Simulation summary

OH/H-terminated GaAs(110) surface, with one OH atop every topmost Ga and one H atop every topmost As, recoil ejection of H from the surface, outermost H coordinated to 1 O of the surface, one run after a 6.189 eV kick straight out along the normal, lateral cell area 1.35 nm², 0 K
functional: r2SCAN molecular dynamics
H restoring force (t = 1.63 fs): 5.07 eV/Å
H restoring force (t = 3.69 fs): 4.68 eV/Å
H restoring force (t = 7.06 fs): 1.41 eV/Å
H restoring force (t = 12.51 fs): 0.31 eV/Å
H restoring force (t = 19.84 fs): 0.06 eV/Å

Si(110), with one H on each top Si atom, then modified (added HF: 1.6 per nm²), recoil ejection of H from the surface, kick along the outward normal to the H atom, which has 1 H-Si bond to the surface and lies 0.71 Å below the highest atom, 1.25 nm² cell at 0 K, one trajectory after a recoil of 4.434 eV
functional: r2SCAN molecular dynamics
H restoring force (t = 1.88 fs): 1.65 eV/Å
H restoring force (t = 3.95 fs): 2.72 eV/Å
H restoring force (t = 6.54 fs): 2.56 eV/Å
H restoring force (t = 10.15 fs): 0.95 eV/Å
H restoring force (t = 14.98 fs): 0.43 eV/Å
H restoring force (t = 22.2 fs): 0.16 eV/Å

Ge(100)-(2×1):H with one H per dimer Ge atom, recoil ejection of H from the surface, outermost H coordinated to 1 Ge of the surface, one run after a 3.311 eV kick straight out along the normal, lateral cell area 1.28 nm², 0 K
functional: r2SCAN molecular dynamics
H restoring force (t = 2.26 fs): 2.62 eV/Å
H restoring force (t = 5.24 fs): 2.13 eV/Å
H restoring force (t = 9.65 fs): 0.70 eV/Å
H restoring force (t = 15.81 fs): 0.29 eV/Å